First-principles data

AuCu4In2Sn (Pmm2) by r2SCAN => density of states within about 0.4 eV of the Fermi level 0.350 states/eV per atom, highest zone-centre vibration of the computed cell 242.6 cm⁻¹
Bi2S2BrI (Pmm2) by HSE06+D3 => density 5.617 g/cm³, mean distance to the nearest neighbour 2.859 Å, lattice constant a 4.170 Å, lattice constant b 5.509 Å, lattice constant c 8.864 Å, mean distance from the Bi site to its 6 nearest neighbours 2.860 Å
MgTaCu2 (Fm-3m) by PET-OMAD-S (machine-learned potential) => volume 14 Å³ per atom
Ag4SiGeS6 (Cm) by PET-OMat-S (machine-learned potential) => formation energy -0.3 eV per atom
In2GaAsSb2 (P3m1) by PBEsol => elastic constant C44 21.85 GPa, Poisson's ratio (Hill average) 0.288, Vickers hardness (empirical estimate) 3.642 GPa, longitudinal speed of sound in a polycrystal 3.799 km/s, transverse speed of sound in a polycrystal 2.072 km/s, elastic Debye temperature 220.4 K
ZrSn3S7Se (P3m1) by PET-MAD-S 1.6+D3(BJ) (machine-learned potential) => volume 23 Å³ per atom
Cd3ZnS3Te (P3m1), (0001)-plane biaxial strain: +1.5% by PBE0 => calculated smallest direct gap 1.356 eV
La2TaNbSe8 (C2) by PBEsol => shear modulus (Hill average) 22.54 GPa, Young's modulus (Hill average) 60.27 GPa, Poisson's ratio (Hill average) 0.337, longitudinal speed of sound in a polycrystal 3.795 km/s, transverse speed of sound in a polycrystal 1.882 km/s, elastic Debye temperature 213.0 K
In2AlNAs2 (P3m1) by LDA => density of states within about 0.2 eV of the Fermi level 0.118 states/eV per atom
Hg2Ge2P3As (C2) by PBEsol+D3(BJ) => formation energy 0.0 eV per atom
MgAlSiN3 (P21) by vdW-DF-cx => calculated smallest direct gap 4.492 eV
MgSnO3 (C2/m) by r2SCAN => formation energy -2.2 eV per atom